DFT results

r²SCAN+rVV10 run on RuIn₁₅As₁₆ (space group #217) (remark: the magnetic order is undecided) finished: largest local moment = 0.39 Bohr magnetons, saturation magnetisation μ_0M_s = 0.01 T, abs((N_↑ − N_↓)/(N_↑ + N_↓)) at EF = 58 %, energy change from FM to the most stable non-FM ordering = 2 meV per magnetic atom